DFT results

According to r2SCAN, Se on S's site in 2H-MoS2 (P63/mmc) (2H polytype, at the measured lattice, charge 0) has an average Bader charge of 3 Mo atoms 2.5 Å from the defect center of 1.20 e, an average Bader charge of 7 S atoms 3.2 Å from the defect center of -0.63 e, an average Bader charge of 3 S atoms 3.4 Å from the defect center of -0.63 e, an average Bader charge of 2 Mo atoms 4.0 Å from the defect center of 1.24 e and an average Bader charge of 2 S atoms 4.6 Å from the defect center of -0.62 e.
According to r2SCAN on r2SCAN+rVV10 geometries, a surface Mo atom (bonded to 10 Mo, and to C and Ru of the adsorbate; 0.1 Å above the adsorbate-free surface's top heavy atom) beside intact adsorbed (benzene)(1,3-cyclohexadiene)ruthenium on clean Mo(110) surface (at a coverage of 0.89/nm²) (remark: partly dissociated, with a bond stretched by over 18%) has a Bader charge on Mo in the ground state of 0.25 e and an atoms-in-molecules (AIM) charge on Mo with the core vacancy present and its charge counted of -0.22 e.